Relaxed structures from a DFT study of the reaction AsHC(CH3)3* → AsH* + H* + CH2C(CH3)2(g) (β-hydride elimination; the group's β H atom goes to a surface Ge atom that is two bonds from its site) at the two atoms of one dimer (Ge-AsHC(CH3)3 and Ge-H) on otherwise clean Ge(001)-2×1

They can include metastable forms and reference structures, such as a clean host or a free molecule. Learned potentials proposed many of the starting structures, and made any amorphous part.

A slab (AsC4Ge112H43), relaxed in r2SCAN+rVV10 with the first 64 atoms held:
160
Lattice="16.001 0 0 0 16.001 0 0 0 27.5" pbc="T T F"
H 2 0.829 6
H 6 0.829 6
H 10.001 0.829 6
H 14.001 0.829 6
H 2 3.171 6
H 6 3.171 6
H 10.001 3.171 6
H 14.001 3.171 6
H 2 4.829 6
H 6 4.829 6
H 10.001 4.829 6
H 14.001 4.829 6
H 2 7.171 6
H 6 7.171 6
H 10.001 7.171 6
H 14.001 7.171 6
H 2 8.83 6
H 6 8.83 6
H 10.001 8.83 6
H 14.001 8.83 6
H 2 11.172 6
H 6 11.172 6
H 10.001 11.172 6
H 14.001 11.172 6
H 2 12.83 6
H 6 12.83 6
H 10.001 12.83 6
H 14.001 12.83 6
H 2 15.172 6
H 6 15.172 6
H 10.001 15.172 6
H 14.001 15.172 6
Ge 2 2 7
Ge 6 2 7
Ge 10.001 2 7
Ge 14.001 2 7
Ge 2 6 7
Ge 6 6 7
Ge 10.001 6 7
Ge 14.001 6 7
Ge 2 10.001 7
Ge 6 10.001 7
Ge 10.001 10.001 7
Ge 14.001 10.001 7
Ge 2 14.001 7
Ge 6 14.001 7
Ge 10.001 14.001 7
Ge 14.001 14.001 7
Ge 0 2 8.414
Ge 4 2 8.414
Ge 8.001 2 8.414
Ge 12.001 2 8.414
Ge 0 6 8.414
Ge 4 6 8.414
Ge 8.001 6 8.414
Ge 12.001 6 8.414
Ge 0 10.001 8.414
Ge 4 10.001 8.414
Ge 8.001 10.001 8.414
Ge 12.001 10.001 8.414
Ge 0 14.001 8.414
Ge 4 14.001 8.414
Ge 8.001 14.001 8.414
Ge 12.001 14.001 8.414
Ge 4.016 0 9.827
Ge 7.941 0 9.826
Ge 12.012 0 9.827
Ge 15.938 0 9.824
Ge 4.06 4 9.823
Ge 7.987 3.998 9.82
Ge 12.058 3.999 9.825
Ge 15.983 4 9.824
Ge 4.013 8 9.826
Ge 7.953 8 9.822
Ge 12.019 8 9.823
Ge 15.934 8 9.823
Ge 4.061 12.001 9.823
Ge 7.988 12.004 9.821
Ge 12.059 12.002 9.825
Ge 15.981 12.003 9.821
Ge 1.969 0.002 11.145
Ge 2.029 4.003 11.142
Ge 10.023 4.004 11.145
Ge 1.965 8.001 11.141
Ge 9.979 8.001 11.149
Ge 2.026 12.008 11.136
Ge 10.025 12.002 11.145
Ge 9.968 0.001 11.155
Ge 13.971 0 11.33
Ge 6.032 3.993 11.324
Ge 14.028 4.004 11.331
Ge 5.983 7.998 11.319
Ge 13.972 8 11.336
Ge 6.032 12.003 11.325
Ge 14.028 11.996 11.33
Ge 5.976 15.999 11.334
Ge 2.002 2.004 12.531
Ge 10.007 2.006 12.537
Ge 1.998 6.002 12.533
Ge 10.039 5.996 12.522
Ge 1.993 10.009 12.516
Ge 10.042 10.009 12.518
Ge 2.002 14.003 12.534
Ge 10.007 13.998 12.541
Ge 6.004 1.999 12.797
Ge 14.003 2.001 12.789
Ge 5.993 5.998 12.778
Ge 13.988 5.996 12.798
Ge 5.993 9.997 12.778
Ge 13.988 10.004 12.798
Ge 6.005 13.996 12.796
Ge 14.003 13.999 12.788
Ge 0.089 1.871 14.127
Ge 8.094 1.856 14.136
Ge 3.912 2.125 14.127
Ge 11.919 2.129 14.134
Ge 3.91 5.866 14.126
Ge 11.892 5.906 14.118
Ge 8.104 6.025 14.085
Ge 0.082 6.128 14.125
Ge 0.086 9.869 14.119
Ge 8.108 9.963 14.08
Ge 3.896 10.127 14.102
Ge 11.892 10.096 14.118
Ge 3.916 13.865 14.131
Ge 11.923 13.868 14.136
Ge 0.089 14.125 14.128
Ge 8.094 14.133 14.139
Ge 9.05 3.948 14.944
Ge 0.988 4.001 14.914
Ge 3.007 7.996 14.907
Ge 0.989 11.994 14.913
Ge 9.051 12.039 14.947
Ge 3.014 15.994 14.914
Ge 11.018 15.997 14.915
Ge 11.346 8 15.275
Ge 8.847 7.998 15.375
Ge 3.381 3.997 15.741
Ge 11.432 4.019 15.736
Ge 0.621 7.999 15.737
Ge 3.383 11.985 15.735
Ge 11.435 11.978 15.74
Ge 0.625 15.998 15.737
Ge 8.63 15.996 15.748
H 5.862 9.071 16.185
H 6.154 6.549 16.304
H 11.81 8.001 16.745
C 5.706 9.098 17.268
C 5.961 6.611 17.378
H 4.625 9.041 17.45
H 4.879 6.488 17.525
H 6.045 10.071 17.634
As 8.395 8.26 17.753
H 6.456 5.766 17.861
C 6.413 7.94 17.958
H 8.822 6.828 18.055
C 6.15 7.981 19.463
H 5.078 7.858 19.648
H 6.46 8.931 19.901
H 6.672 7.176 19.985

A slab (AsC4Ge112H43), relaxed in r2SCAN+rVV10 with the first 64 atoms held:
160
Lattice="16.001 0 0 0 16.001 0 0 0 27.5" pbc="T T F"
H 2 0.829 6
H 6 0.829 6
H 10.001 0.829 6
H 14.001 0.829 6
H 2 3.171 6
H 6 3.171 6
H 10.001 3.171 6
H 14.001 3.171 6
H 2 4.829 6
H 6 4.829 6
H 10.001 4.829 6
H 14.001 4.829 6
H 2 7.171 6
H 6 7.171 6
H 10.001 7.171 6
H 14.001 7.171 6
H 2 8.83 6
H 6 8.83 6
H 10.001 8.83 6
H 14.001 8.83 6
H 2 11.172 6
H 6 11.172 6
H 10.001 11.172 6
H 14.001 11.172 6
H 2 12.83 6
H 6 12.83 6
H 10.001 12.83 6
H 14.001 12.83 6
H 2 15.172 6
H 6 15.172 6
H 10.001 15.172 6
H 14.001 15.172 6
Ge 2 2 7
Ge 6 2 7
Ge 10.001 2 7
Ge 14.001 2 7
Ge 2 6 7
Ge 6 6 7
Ge 10.001 6 7
Ge 14.001 6 7
Ge 2 10.001 7
Ge 6 10.001 7
Ge 10.001 10.001 7
Ge 14.001 10.001 7
Ge 2 14.001 7
Ge 6 14.001 7
Ge 10.001 14.001 7
Ge 14.001 14.001 7
Ge 0 2 8.414
Ge 4 2 8.414
Ge 8.001 2 8.414
Ge 12.001 2 8.414
Ge 0 6 8.414
Ge 4 6 8.414
Ge 8.001 6 8.414
Ge 12.001 6 8.414
Ge 0 10.001 8.414
Ge 4 10.001 8.414
Ge 8.001 10.001 8.414
Ge 12.001 10.001 8.414
Ge 0 14.001 8.414
Ge 4 14.001 8.414
Ge 8.001 14.001 8.414
Ge 12.001 14.001 8.414
Ge 4.065 0 9.825
Ge 7.99 0 9.827
Ge 12.061 0 9.825
Ge 15.988 0 9.827
Ge 4.021 4.001 9.828
Ge 7.939 3.999 9.826
Ge 12.009 3.996 9.819
Ge 15.945 3.997 9.817
Ge 4.067 8 9.83
Ge 7.98 8.001 9.824
Ge 12.045 8 9.822
Ge 15.991 8.001 9.824
Ge 4.023 12 9.828
Ge 7.94 12.002 9.826
Ge 12.012 12.005 9.817
Ge 15.946 12.004 9.817
Ge 2.034 0.001 11.146
Ge 1.972 3.999 11.14
Ge 9.971 4.002 11.145
Ge 2.033 8.002 11.149
Ge 1.973 12.003 11.141
Ge 9.975 12 11.142
Ge 10.034 0 11.155
Ge 10.017 8 11.152
Ge 6.032 0 11.333
Ge 14.028 0 11.331
Ge 5.976 4.011 11.343
Ge 13.972 3.985 11.306
Ge 6.032 8 11.346
Ge 14.02 8.001 11.311
Ge 5.978 11.99 11.343
Ge 13.973 12.017 11.307
Ge 2.001 2.002 12.534
Ge 9.996 2.004 12.54
Ge 1.995 5.995 12.532
Ge 9.952 5.993 12.524
Ge 1.998 10.007 12.534
Ge 9.959 10.01 12.517
Ge 2.003 13.999 12.533
Ge 9.996 13.995 12.538
Ge 14.013 5.986 12.747
Ge 14.014 10.017 12.747
Ge 6 2.003 12.793
Ge 14.001 2.001 12.79
Ge 6.023 6.004 12.825
Ge 6.025 9.996 12.822
Ge 6.002 14 12.794
Ge 14.001 14 12.793
Ge 11.914 6.012 14.042
Ge 11.915 9.992 14.044
Ge 3.912 1.876 14.131
Ge 11.914 1.863 14.134
Ge 0.087 2.126 14.127
Ge 8.084 2.133 14.139
Ge 0.07 5.85 14.115
Ge 3.907 6.13 14.128
Ge 3.911 9.873 14.129
Ge 0.071 10.147 14.114
Ge 8.132 10.086 14.148
Ge 0.09 13.868 14.127
Ge 8.087 13.869 14.137
Ge 3.913 14.128 14.131
Ge 11.912 14.141 14.134
Ge 8.125 5.915 14.16
Ge 8.988 0.001 14.916
Ge 3.012 4.005 14.922
Ge 10.963 3.955 14.938
Ge 0.932 7.998 14.861
Ge 3.013 11.999 14.921
Ge 10.961 12.048 14.942
Ge 0.988 15.998 14.913
Ge 11.215 8.001 15.281
Ge 8.72 8.008 15.354
Ge 3.376 0.001 15.74
Ge 11.379 0.002 15.745
Ge 0.615 3.996 15.744
Ge 3.288 8.001 15.705
Ge 0.616 12 15.744
Ge 8.587 4.01 15.752
Ge 8.581 11.989 15.752
H 6.135 6.791 16.539
H 11.82 7.997 16.696
H 6.021 9.357 16.704
C 6.112 6.748 17.632
As 8.657 8.229 17.785
C 6.005 9.263 17.795
H 6.644 5.847 17.944
H 5.062 6.65 17.932
H 9.044 6.764 17.965
H 4.956 9.242 18.107
H 6.468 10.159 18.216
C 6.716 7.996 18.258
C 6.672 7.893 19.781
H 7.201 7.007 20.14
H 5.631 7.818 20.113
H 7.112 8.771 20.258

A slab (AsC4Ge112H43), relaxed in r2SCAN+rVV10 with the first 64 atoms held:
160
Lattice="16.001 0 0 0 16.001 0 0 0 27.5" pbc="T T F"
H 2 0.829 6
H 6 0.829 6
H 10.001 0.829 6
H 14.001 0.829 6
H 2 3.171 6
H 6 3.171 6
H 10.001 3.171 6
H 14.001 3.171 6
H 2 4.829 6
H 6 4.829 6
H 10.001 4.829 6
H 14.001 4.829 6
H 2 7.171 6
H 6 7.171 6
H 10.001 7.171 6
H 14.001 7.171 6
H 2 8.83 6
H 6 8.83 6
H 10.001 8.83 6
H 14.001 8.83 6
H 2 11.172 6
H 6 11.172 6
H 10.001 11.172 6
H 14.001 11.172 6
H 2 12.83 6
H 6 12.83 6
H 10.001 12.83 6
H 14.001 12.83 6
H 2 15.172 6
H 6 15.172 6
H 10.001 15.172 6
H 14.001 15.172 6
Ge 2 2 7
Ge 6 2 7
Ge 10.001 2 7
Ge 14.001 2 7
Ge 2 6 7
Ge 6 6 7
Ge 10.001 6 7
Ge 14.001 6 7
Ge 2 10.001 7
Ge 6 10.001 7
Ge 10.001 10.001 7
Ge 14.001 10.001 7
Ge 2 14.001 7
Ge 6 14.001 7
Ge 10.001 14.001 7
Ge 14.001 14.001 7
Ge 0 2 8.414
Ge 4 2 8.414
Ge 8.001 2 8.414
Ge 12.001 2 8.414
Ge 0 6 8.414
Ge 4 6 8.414
Ge 8.001 6 8.414
Ge 12.001 6 8.414
Ge 0 10.001 8.414
Ge 4 10.001 8.414
Ge 8.001 10.001 8.414
Ge 12.001 10.001 8.414
Ge 0 14.001 8.414
Ge 4 14.001 8.414
Ge 8.001 14.001 8.414
Ge 12.001 14.001 8.414
Ge 4.016 0 9.827
Ge 7.939 0 9.826
Ge 12.012 0 9.827
Ge 15.937 0 9.824
Ge 4.061 4 9.823
Ge 7.988 3.997 9.821
Ge 12.059 4 9.825
Ge 15.983 4 9.824
Ge 4.013 8 9.826
Ge 7.952 8 9.821
Ge 12.019 8 9.823
Ge 15.934 8 9.823
Ge 4.062 12.001 9.823
Ge 7.988 12.004 9.821
Ge 12.061 12.002 9.824
Ge 15.983 12.003 9.823
Ge 1.968 0.001 11.144
Ge 2.029 4 11.141
Ge 10.024 4.005 11.146
Ge 1.965 8 11.141
Ge 9.979 8.001 11.146
Ge 2.028 12.006 11.139
Ge 10.026 12.001 11.143
Ge 9.966 0 11.154
Ge 13.971 0 11.331
Ge 6.032 3.993 11.324
Ge 14.028 4.005 11.331
Ge 5.983 7.998 11.319
Ge 13.972 8 11.336
Ge 6.032 12.003 11.324
Ge 14.029 11.996 11.331
Ge 5.975 15.998 11.335
Ge 2.003 2.002 12.531
Ge 10.009 2.006 12.539
Ge 1.997 6 12.531
Ge 10.04 5.998 12.521
Ge 1.995 10.006 12.52
Ge 10.045 10.008 12.514
Ge 2.003 14.002 12.535
Ge 10.008 13.997 12.542
Ge 6.004 2 12.797
Ge 14.005 2.002 12.789
Ge 5.994 5.997 12.778
Ge 13.987 5.997 12.799
Ge 5.994 9.997 12.777
Ge 13.989 10.004 12.799
Ge 6.005 13.996 12.797
Ge 14.005 13.999 12.788
Ge 0.09 1.87 14.126
Ge 8.094 1.857 14.137
Ge 3.913 2.124 14.127
Ge 11.923 2.13 14.134
Ge 3.908 5.864 14.122
Ge 11.891 5.91 14.119
Ge 8.105 6.029 14.083
Ge 0.082 6.129 14.126
Ge 0.086 9.869 14.122
Ge 8.11 9.968 14.074
Ge 3.901 10.126 14.107
Ge 11.892 10.096 14.117
Ge 3.917 13.864 14.132
Ge 11.925 13.869 14.136
Ge 0.09 14.126 14.129
Ge 8.093 14.138 14.141
Ge 11.024 -0.001 14.918
Ge 9.052 3.95 14.939
Ge 0.985 4.001 14.915
Ge 3.012 7.995 14.909
Ge 0.989 11.994 14.914
Ge 9.051 12.044 14.945
Ge 3.015 15.994 14.914
Ge 11.341 8.004 15.277
Ge 8.842 8.005 15.374
Ge 3.379 3.997 15.738
Ge 11.433 4.021 15.736
Ge 0.624 8 15.739
Ge 3.384 11.985 15.738
Ge 11.435 11.98 15.74
Ge 0.624 15.999 15.74
Ge 8.633 15.999 15.75
H 6.106 6.657 16.227
H 5.835 9.198 16.303
H 11.807 8.004 16.747
C 5.96 6.629 17.31
C 5.666 9.114 17.381
H 4.89 6.467 17.492
H 4.585 8.999 17.539
H 6.496 5.762 17.704
As 8.38 8.286 17.748
H 5.964 10.056 17.846
C 6.407 7.921 17.972
H 8.836 6.867 18.065
C 6.182 7.849 19.481
H 5.117 7.695 19.685
H 6.73 7.018 19.929
H 6.489 8.771 19.98

A slab (AsGe112H35), relaxed in r2SCAN+rVV10 with the first 64 atoms held:
148
Lattice="16.001 0 0 0 16.001 0 0 0 27.5" pbc="T T F"
H 2 0.829 6
H 6 0.829 6
H 10.001 0.829 6
H 14.001 0.829 6
H 2 3.171 6
H 6 3.171 6
H 10.001 3.171 6
H 14.001 3.171 6
H 2 4.829 6
H 6 4.829 6
H 10.001 4.829 6
H 14.001 4.829 6
H 2 7.171 6
H 6 7.171 6
H 10.001 7.171 6
H 14.001 7.171 6
H 2 8.83 6
H 6 8.83 6
H 10.001 8.83 6
H 14.001 8.83 6
H 2 11.172 6
H 6 11.172 6
H 10.001 11.172 6
H 14.001 11.172 6
H 2 12.83 6
H 6 12.83 6
H 10.001 12.83 6
H 14.001 12.83 6
H 2 15.172 6
H 6 15.172 6
H 10.001 15.172 6
H 14.001 15.172 6
Ge 2 2 7
Ge 6 2 7
Ge 10.001 2 7
Ge 14.001 2 7
Ge 2 6 7
Ge 6 6 7
Ge 10.001 6 7
Ge 14.001 6 7
Ge 2 10.001 7
Ge 6 10.001 7
Ge 10.001 10.001 7
Ge 14.001 10.001 7
Ge 2 14.001 7
Ge 6 14.001 7
Ge 10.001 14.001 7
Ge 14.001 14.001 7
Ge 0 2 8.414
Ge 4 2 8.414
Ge 8.001 2 8.414
Ge 12.001 2 8.414
Ge 0 6 8.414
Ge 4 6 8.414
Ge 8.001 6 8.414
Ge 12.001 6 8.414
Ge 0 10.001 8.414
Ge 4 10.001 8.414
Ge 8.001 10.001 8.414
Ge 12.001 10.001 8.414
Ge 0 14.001 8.414
Ge 4 14.001 8.414
Ge 8.001 14.001 8.414
Ge 12.001 14.001 8.414
Ge 4.02 0 9.834
Ge 7.951 0.001 9.834
Ge 12.006 0.004 9.832
Ge 15.934 -0.001 9.824
Ge 4.045 3.994 9.808
Ge 7.985 4.002 9.815
Ge 12.073 3.999 9.819
Ge 15.984 3.999 9.82
Ge 4.007 8.006 9.814
Ge 7.966 7.998 9.826
Ge 12.037 8.001 9.819
Ge 15.943 8.002 9.822
Ge 4.058 12.003 9.824
Ge 7.986 12.002 9.825
Ge 12.044 11.995 9.836
Ge 15.976 12.001 9.828
Ge 2.026 3.997 11.141
Ge 10.028 3.967 11.131
Ge 1.973 8.007 11.148
Ge 2.026 12.006 11.142
Ge 1.965 15.999 11.144
Ge 10.002 8.034 11.158
Ge 10.009 12.008 11.169
Ge 9.974 15.992 11.178
Ge 6.01 3.969 11.292
Ge 14.038 3.992 11.331
Ge 5.976 8.028 11.294
Ge 13.986 8.014 11.337
Ge 6.026 12.023 11.326
Ge 14.019 12 11.335
Ge 5.983 15.988 11.343
Ge 13.966 15.993 11.33
Ge 10.269 5.985 12.447
Ge 1.991 2.001 12.533
Ge 2.02 5.999 12.525
Ge 1.99 10.008 12.536
Ge 1.994 14.002 12.54
Ge 9.986 2.004 12.561
Ge 10.019 10.009 12.565
Ge 9.975 14.002 12.567
Ge 5.905 5.997 12.687
Ge 5.991 2 12.796
Ge 13.984 1.991 12.789
Ge 14.046 5.999 12.775
Ge 5.98 10.011 12.776
Ge 13.965 10.011 12.808
Ge 6.031 14.001 12.828
Ge 13.965 13.998 12.8
Ge 8.126 6.005 13.756
Ge 0.073 1.861 14.127
Ge 8.074 1.874 14.146
Ge 3.902 2.121 14.123
Ge 11.906 2.116 14.138
Ge 3.911 5.87 14.149
Ge 0.118 6.121 14.119
Ge 0.07 9.873 14.123
Ge 3.907 10.149 14.128
Ge 8.072 10.125 14.098
Ge 3.918 13.867 14.127
Ge 0.065 14.124 14.121
Ge 12.005 5.865 14.159
Ge 11.878 10.142 14.153
Ge 11.89 13.822 14.158
Ge 8.13 14.069 14.161
Ge 0.988 3.983 14.918
Ge 3.019 8.018 14.909
Ge 0.972 12.001 14.916
Ge 3.005 15.99 14.911
Ge 10.998 15.975 14.895
Ge 9.009 4.007 15.042
Ge 8.895 7.99 15.06
Ge 11.396 7.983 15.237
Ge 8.855 12.056 15.419
Ge 0.631 7.999 15.73
Ge 3.367 12.011 15.749
Ge 0.615 15.991 15.735
Ge 8.627 15.991 15.734
Ge 3.386 3.982 15.751
Ge 11.466 4.007 15.762
Ge 11.402 11.981 15.826
H 6.575 6.054 16.161
As 8.084 6.008 16.407
H 11.672 7.959 16.753
H 8.099 12.006 16.766

A slab (AsGe112H37), relaxed in r2SCAN+rVV10 with the first 64 atoms held:
150
Lattice="16.001 0 0 0 16.001 0 0 0 27.5" pbc="T T F"
H 2 0.829 6
H 6 0.829 6
H 10.001 0.829 6
H 14.001 0.829 6
H 2 3.171 6
H 6 3.171 6
H 10.001 3.171 6
H 14.001 3.171 6
H 2 4.829 6
H 6 4.829 6
H 10.001 4.829 6
H 14.001 4.829 6
H 2 7.171 6
H 6 7.171 6
H 10.001 7.171 6
H 14.001 7.171 6
H 2 8.83 6
H 6 8.83 6
H 10.001 8.83 6
H 14.001 8.83 6
H 2 11.172 6
H 6 11.172 6
H 10.001 11.172 6
H 14.001 11.172 6
H 2 12.83 6
H 6 12.83 6
H 10.001 12.83 6
H 14.001 12.83 6
H 2 15.172 6
H 6 15.172 6
H 10.001 15.172 6
H 14.001 15.172 6
Ge 2 2 7
Ge 6 2 7
Ge 10.001 2 7
Ge 14.001 2 7
Ge 2 6 7
Ge 6 6 7
Ge 10.001 6 7
Ge 14.001 6 7
Ge 2 10.001 7
Ge 6 10.001 7
Ge 10.001 10.001 7
Ge 14.001 10.001 7
Ge 2 14.001 7
Ge 6 14.001 7
Ge 10.001 14.001 7
Ge 14.001 14.001 7
Ge 0 2 8.414
Ge 4 2 8.414
Ge 8.001 2 8.414
Ge 12.001 2 8.414
Ge 0 6 8.414
Ge 4 6 8.414
Ge 8.001 6 8.414
Ge 12.001 6 8.414
Ge 0 10.001 8.414
Ge 4 10.001 8.414
Ge 8.001 10.001 8.414
Ge 12.001 10.001 8.414
Ge 0 14.001 8.414
Ge 4 14.001 8.414
Ge 8.001 14.001 8.414
Ge 12.001 14.001 8.414
Ge 4.026 0.003 9.839
Ge 7.946 0.004 9.837
Ge 11.992 0.009 9.839
Ge 15.937 0.001 9.824
Ge 4.054 3.991 9.812
Ge 7.984 3.993 9.813
Ge 12.076 3.983 9.801
Ge 15.992 3.998 9.826
Ge 4.015 8.009 9.817
Ge 7.959 8.005 9.816
Ge 12.048 8.017 9.797
Ge 15.954 8.003 9.819
Ge 4.061 11.998 9.833
Ge 7.977 11.999 9.829
Ge 12.019 11.991 9.845
Ge 15.971 12 9.833
Ge 1.968 0 11.145
Ge 2.035 4.002 11.148
Ge 10.046 3.954 11.095
Ge 1.978 8.002 11.148
Ge 10.018 8.048 11.095
Ge 2.022 12.004 11.146
Ge 9.957 0.024 11.199
Ge 9.984 11.973 11.199
Ge 13.962 0.004 11.325
Ge 6.015 3.97 11.303
Ge 14.029 3.998 11.32
Ge 5.978 8.024 11.303
Ge 13.991 8.009 11.315
Ge 13.997 11.991 11.337
Ge 5.989 0.008 11.362
Ge 6.03 12 11.351
Ge 10.125 6.001 12.324
Ge 1.989 2 12.534
Ge 2.028 6.003 12.541
Ge 1.988 10.004 12.535
Ge 1.991 14.003 12.539
Ge 9.944 14.004 12.54
Ge 9.92 2.038 12.6
Ge 9.947 9.955 12.59
Ge 5.978 5.998 12.689
Ge 6.018 2.015 12.843
Ge 13.997 2.004 12.793
Ge 14.038 6.004 12.761
Ge 6.004 9.987 12.821
Ge 13.982 9.991 12.807
Ge 6.009 14.002 12.819
Ge 13.997 14.004 12.785
Ge 8.188 5.99 13.707
Ge 11.909 6.005 13.994
Ge 0.081 1.868 14.138
Ge 3.901 2.128 14.127
Ge 11.889 2.062 14.12
Ge 3.953 5.869 14.134
Ge 0.106 6.125 14.122
Ge 0.077 9.86 14.136
Ge 11.857 9.976 14.108
Ge 3.901 10.131 14.127
Ge 3.907 13.87 14.134
Ge 11.885 13.963 14.091
Ge 0.077 14.126 14.136
Ge 8.07 9.915 14.223
Ge 8.104 14.087 14.154
Ge 8.078 1.996 14.277
Ge 3.005 -0.002 14.921
Ge 0.994 3.997 14.919
Ge 3.027 7.994 14.913
Ge 0.975 11.993 14.919
Ge 10.891 0.011 14.977
Ge 11.192 4.087 15.319
Ge 8.696 4.249 15.323
Ge 8.733 7.713 15.329
Ge 11.227 7.936 15.318
Ge 8.696 12.013 15.365
Ge 11.194 11.978 15.359
Ge 3.388 3.997 15.744
Ge 0.634 7.988 15.744
Ge 3.365 11.999 15.745
Ge 0.613 15.997 15.75
Ge 8.533 15.996 15.773
H 11.774 4.126 16.743
H 6.681 5.994 16.664
H 11.782 7.868 16.752
H 8.23 12.037 16.832
H 11.765 12.012 16.787
As 8.135 5.987 17.136

A slab (AsGe112H35), relaxed in r2SCAN+rVV10 with the first 64 atoms held:
148
Lattice="16.001 0 0 0 16.001 0 0 0 27.5" pbc="T T F"
H 2 0.829 6
H 6 0.829 6
H 10.001 0.829 6
H 14.001 0.829 6
H 2 3.171 6
H 6 3.171 6
H 10.001 3.171 6
H 14.001 3.171 6
H 2 4.829 6
H 6 4.829 6
H 10.001 4.829 6
H 14.001 4.829 6
H 2 7.171 6
H 6 7.171 6
H 10.001 7.171 6
H 14.001 7.171 6
H 2 8.83 6
H 6 8.83 6
H 10.001 8.83 6
H 14.001 8.83 6
H 2 11.172 6
H 6 11.172 6
H 10.001 11.172 6
H 14.001 11.172 6
H 2 12.83 6
H 6 12.83 6
H 10.001 12.83 6
H 14.001 12.83 6
H 2 15.172 6
H 6 15.172 6
H 10.001 15.172 6
H 14.001 15.172 6
Ge 2 2 7
Ge 6 2 7
Ge 10.001 2 7
Ge 14.001 2 7
Ge 2 6 7
Ge 6 6 7
Ge 10.001 6 7
Ge 14.001 6 7
Ge 2 10.001 7
Ge 6 10.001 7
Ge 10.001 10.001 7
Ge 14.001 10.001 7
Ge 2 14.001 7
Ge 6 14.001 7
Ge 10.001 14.001 7
Ge 14.001 14.001 7
Ge 0 2 8.414
Ge 4 2 8.414
Ge 8.001 2 8.414
Ge 12.001 2 8.414
Ge 0 6 8.414
Ge 4 6 8.414
Ge 8.001 6 8.414
Ge 12.001 6 8.414
Ge 0 10.001 8.414
Ge 4 10.001 8.414
Ge 8.001 10.001 8.414
Ge 12.001 10.001 8.414
Ge 0 14.001 8.414
Ge 4 14.001 8.414
Ge 8.001 14.001 8.414
Ge 12.001 14.001 8.414
Ge 4.027 0.003 9.837
Ge 7.948 0.004 9.838
Ge 11.988 0.009 9.842
Ge 15.938 0.001 9.823
Ge 4.055 3.99 9.811
Ge 7.984 3.993 9.814
Ge 12.077 3.983 9.802
Ge 15.993 3.999 9.824
Ge 4.013 8.009 9.814
Ge 7.959 8.006 9.818
Ge 12.047 8.018 9.799
Ge 15.955 8.003 9.818
Ge 4.062 11.998 9.833
Ge 7.976 12 9.831
Ge 12.019 11.991 9.846
Ge 15.972 12 9.832
Ge 1.969 0.001 11.143
Ge 10.047 3.948 11.097
Ge 2.035 4.003 11.146
Ge 1.978 8.003 11.147
Ge 10.02 8.052 11.104
Ge 2.022 12.005 11.145
Ge 9.958 0.027 11.211
Ge 9.985 11.978 11.202
Ge 13.963 0.002 11.322
Ge 6.014 3.969 11.304
Ge 14.031 3.997 11.318
Ge 5.973 8.026 11.298
Ge 13.992 8.007 11.313
Ge 14 11.991 11.336
Ge 5.987 0.008 11.36
Ge 6.03 12 11.353
Ge 10.121 5.994 12.324
Ge 1.989 2.001 12.532
Ge 2.026 6.003 12.54
Ge 1.988 10.005 12.532
Ge 1.991 14.005 12.538
Ge 9.913 2.05 12.619
Ge 9.939 9.969 12.6
Ge 9.935 13.999 12.555
Ge 5.97 6.001 12.683
Ge 6.016 2.013 12.843
Ge 14.004 2.002 12.788
Ge 14.039 6.002 12.759
Ge 6 9.984 12.82
Ge 13.985 9.991 12.804
Ge 6.006 14.005 12.818
Ge 14 14.002 12.782
Ge 8.178 5.995 13.701
Ge 11.917 5.988 14
Ge 0.084 1.866 14.136
Ge 3.899 2.126 14.125
Ge 11.908 2.061 14.127
Ge 3.951 5.867 14.134
Ge 0.105 6.124 14.12
Ge 0.078 9.858 14.134
Ge 11.869 9.98 14.114
Ge 3.899 10.128 14.124
Ge 3.906 13.868 14.133
Ge 11.898 13.945 14.1
Ge 0.078 14.125 14.134
Ge 8.059 9.913 14.231
Ge 8.091 14.097 14.162
Ge 8.064 1.991 14.289
Ge 0.991 3.996 14.919
Ge 3.025 7.991 14.913
Ge 0.973 11.991 14.916
Ge 3.004 15.996 14.92
Ge 10.912 0.004 14.963
Ge 11.194 4.074 15.345
Ge 8.676 4.251 15.318
Ge 8.735 7.712 15.326
Ge 11.23 7.931 15.305
Ge 8.68 12.016 15.368
Ge 11.199 11.974 15.394
Ge 3.386 3.995 15.742
Ge 0.632 7.986 15.743
Ge 3.364 11.996 15.743
Ge 0.611 15.995 15.749
Ge 8.55 15.998 15.778
H 6.67 6.009 16.659
H 11.781 7.871 16.74
H 8.198 12.038 16.83
As 8.124 5.99 17.134
